First-principles data

According to r2SCAN, Ni substituting for Ga at the P core of a 30° Shockley partial in cubic GaP (F-43m) (Burgers vector 1/6⟨112⟩, line along ⟨110⟩, glide plane (111), core structure: glide set, with its core atoms paired along the line, one defect per 15.4 Å of line) has a shortest interatomic distance to Ni at the core in charge state -1 of 2.22 Å, a Löwdin atomic charge of Ni at the dislocation core (defect charge state -1) of 0.60 e, a core-centre distance of the minimum-energy site, charge -1 of 1.8 Å and an excess Voronoi volume, in the undecorated dislocation core, of the lowest-energy site for defect charge -1 of 9.5 %.
At the r2SCAN level, Ni interstitial at the c-screw threading dislocation of hexagonal AlN (P63mc) (b = [0001], line direction [0001], lowest-energy core found, one defect every 10.0 Å along the line) shows a dNN(Ni), bulk, q = +1 of 1.97 Å, a net charge on the nickel atom from Löwdin population analysis, for the bulk defect with total charge +1 of 0.86 e and a m_Hirshfeld(Ni) in the bulk, q = +1 of 0.79 μB.